Computed values

According to r²SCAN+rVV10, the point defect Au$_{\mathrm{Si}}$ (site 2 of 2) in two-layer pseudowollastonite (calcium metasilicate) (1 out of 6) has a net spin magnetization integrated over the cell of 1 μ_B and a largest local spin magnetic moment μ$_{spin}$ of 0.349 μ_B.

At the DFT (PBEsol) level, the (1 1 0) face of RuRh$_2$Pd (space group P4/mmm, no. 123) (7.6 Å thick film) shows a surface energy σ of 2.7 J m-2.

According to DFT (PBEsol), Cs₂UBr₆ (cesium uranium bromide) (space group Fm3̄m) has a heat of formation of -1.7 eV/atom.

According to WC, the neutral point defect Ba$_{\mathrm{i}}$ in BaLa$_2$O$_4$ (space group Cmcm, no. 63) (28 atoms per supercell) has a calculated largest spacing between adjacent energy levels near the Fermi level of 2.213 eV and a calculated energy gap between occupied and unoccupied states of 0.000 eV.

According to r²SCAN+rVV10, Co$_2$Ni$_3$ (space group C2/m, no. 12) has an atomic volume of 10 Å³ per atom.

At the r2SCAN meta-GGA level, the point defect Sb$_{\mathrm{Pb}}$ in PbCdSn$_2$Te$_4$ (space group P2/m, no. 10) (1 out of 4) shows an a-axis length of 7.752 Å, a unit-cell parameter b of 4.483 Å, a cell length c of 7.782 Å, an average bond length at the dopant site (6 nearest neighbors) of 3.133 Å and a volume change per atom of -0.610 %.

According to DFT (PBEsol), the point defect Cu$_{\mathrm{Ni}}$ (13-fold site) in Fe$_3$Co$_4$Pt$_3$Ni$_2$ (space group Pm, no. 6) (1 out of 6) has an average DOS within approximately ±0.4 eV of the Fermi level of 1.038 states/eV per atom, a spin polarization around the Fermi energy of -40.55 %, a net spin magnetization integrated over the cell of 51.08 μ_B and a largest local spin magnetic moment μ$_{spin}$ of 2.792 μ_B.

According to r2SCAN meta-GGA, LuBiO3 (space group R3c) has a calculated largest spacing between adjacent energy levels near the Fermi level of 3.484 eV and a calculated energy gap between occupied and unoccupied states of 3.484 eV.

According to optB88-vdW, the neutral point defect Pt$_{\mathrm{Al}}$ in CaPtAl (space group Pbcm, no. 57) (24 atoms per supercell) has an average DOS within approximately ±0.4 eV of the Fermi level of 0.438 states/eV per atom.

According to DFT (PBEsol), MnAu$_4$Al$_2$ (space group I4/mmm, no. 139) has an a-axis length of 5.896 Å and a cell length c of 6.814 Å.

At the r²SCAN+SOC level, the (11$\bar{2}$0) face of InGa$_2$AlP$_4$ (space group P3m1, no. 156) (7.8 Å thick film) (remark: doubtful: it includes the strain energy of another functional's geometry) shows a surface energy σ of 0.7 J m-2.

At the vdW-DF3-opt1 level, the (111) surface of Ni2Si (space group Fm-3m) (6.1 Å film) shows an average DOS within approximately ±0.2 eV of the Fermi level of 0.313 states/eV per atom.

According to Hartree-Fock, the point defect Al$_{\mathrm{Ge}}$ (site 1 of 2) in ZrTiGe$_2$O$_8$ (space group P2, no. 3) (1 out of 4) has a net spin magnetization integrated over the cell of 1 μ_B and a largest local spin magnetic moment μ$_{spin}$ of 0.536 μ_B.

At the HSE06 hybrid DFT level, the neutral point defect Y$_{\mathrm{Pd}}$ (4-fold site) in YPd$_6$Ga$_4$ (space group P$\bar{6}$m2, no. 187) (33 atoms per supercell) shows an average DOS within approximately ±0.4 eV of the Fermi level of 0.316 states/eV per atom.

According to r2SCAN meta-GGA, the neutral point defect Mo$_{\mathrm{Cu}}$ in MoNiCu (space group P$\bar{6}$m2, no. 187) (36 atoms per supercell) has an average outward displacement of the defect's nearest neighbors of 0.043 Å and a maximum atomic displacement in the host lattice of 0.085 Å.

According to DFT (PBEsol), the (11$\bar{2}$0) face of CdHgSSe (space group P3m1, no. 156) (6.4 Å thick film) has a surface energy σ of 0.3 J m-2.